Simulation summary

Ir1 Pt3 Si4 [Pm, No. 6], -2% [001] uniaxial strain by PBEsol -> theoretical band gap 0.00 eV